According to DFT (r2SCAN), Li2Ca2MgSn2Te6 in R-3m has a magnetic moment of 0.00 μB/atom. According to DFT (r2SCAN), CaPt4Si4Y in P4mm has a shear modulus of 32 GPa and a Young's modulus of 90 GPa. At the DFT (r2SCAN) level, GeO4Ti in Pmn21 shows a shear modulus of 132 GPa and a Young's modulus of 335 GPa. At the DD-r²SCANH with spin-orbit coupling level, Ge3MoTe3O2F16 in C2 shows an excess of the least direct gap over the band gap by DD-r2SCANH of 0.02 eV. According to DFT (r2SCAN), Ta3Ru in Fm-3m has a bulk modulus of 239 GPa. According to r²SCAN+U, CaY2Co2Si3O12 in I41/acd has a shear modulus of 80 GPa and a Young's modulus of 207 GPa. At the DFT (r2SCAN) level, a (010) slab of FeSb3Zr3 in Cmc21 shows a surface energy of 1.02 J/m2. At the hybrid DFT (HSE06) level, In2N4SnZn in Pmn21 shows a theoretical band gap of 0.99 eV. At the HSE06+D3 level, Pt2BP7F24 in R3m shows a formation energy of -2.42 eV/atom. At the hybrid DFT (HSE06) level, O3Sn2Sr in Pcca shows a theoretical band gap of 2.76 eV. At the r²SCAN+rVV10 level, Al2Br2Li3SbTe2 in I-4m2 shows a formation energy of -1.05 eV/atom. At the DFT (r2SCAN) level, As4BaLaO2Ti4 in P4/mmm shows a surface energy of the lowest termination of the easiest face of 0.63 J/m² and a work function of the lowest termination of the easiest face of 1.25 eV. At the DFT (r2SCAN) level, AlLiRuSi in P4mm shows a volume of 12.9 Å³/atom. At the r²SCAN+rVV10 level, AgIrPt2Se6 in P-31m shows a bulk modulus of 59 GPa. According to DFT (r2SCAN), Ba3DyO9Ru2 in P63/mmc (remark: 4f moments left out) has a largest atomic moment of 1.36 μB, a magnetisation of 0.00 T and a lead of parallel spins over the best other order of -19 meV per magnetic atom. According to DFT (r2SCAN), the (010) surface of Pd2AsP2Se in P21212 has an adsorption energy of whole H2S in r2SCAN of -0.19 eV. At the DFT (r2SCAN) level, Fe5Pd3Rh2 in C2/m shows a magnetic moment of 1.89 μB/atom. At the r²SCAN+rVV10, for its lowest face level, Ge2HfSbTeTi in P4/nmm shows a surface energy of 0.36 J/m² and a work function of 5.04 eV. At the BEEF-vdW level, Ca3Pd2RhSr3 in P-62m shows a theoretical band gap of 0.00 eV. At the DFT (r2SCAN) level, a (100) slab of xenotime-type AsO4Sc shows an ionization potential of 8.03 eV. According to DFT (r2SCAN), CsCl-type AuZn has a formation energy of -0.22 eV/atom. In experiments on it, the formation enthalpy is -46.1 kJ/mol (298 K). At the DFT (r2SCAN) level, Ag7S8Sr4 in P3m1 shows a bulk modulus of 55 GPa. At the DFT (PBEsol) level, Al2Co6Ga7Ir2 in P-3m1 shows a bulk modulus of 192 GPa. According to DFT (PBEsol), Ge5O32Zr11 in P-4 has a density of 6.04 g/cm³ and an energy above competing phases of 14 meV/atom. According to DFT (r2SCAN), a neutral vacant O site (VO) in ordered CaHf0.5Ti0.5O3 in R3 has a change of the net moment by a vacancy of 0.00 μB. According to r²SCAN+rVV10, beta-MoSi2 in P6222 has a bulk modulus of 225 GPa. Measurements on MoSi2 (tetragonal, I4/mmm) find a bulk modulus of 188.7 GPa (298 K, about 95% dense, 5.966 g/cc). According to DFT (PBEsol), Ta2BS2 in R-3m has a shear modulus of 44 GPa and a Young's modulus of 107 GPa. According to DFT (r2SCAN), a (011) slab of S4Tb2Zn in Pnma has a surface energy of 0.71 J/m2. At the DFT (r2SCAN) level, Cu3GaO6Sc2 in P63/mcm shows a magnetic moment of 0.00 μB/atom. At the DFT (r2SCAN) level, rocksalt OY shows a density of 6.32 g/cm³, a cohesive energy of 6.47 eV/atom and a states at Fermi level of 0.391 per eV per atom. According to the study of doping limits (r²SCAN, against HSE06's band edges), Ge2SiP4 in I-42m has a p-type doping limit above the valence-band top of 0.01 eV and a n-type doping limit below the conduction-band bottom of -1.46 eV. At the r²SCAN+rVV10 level, RuSi2 in Cmce shows a volume of 13.9 Å³/atom.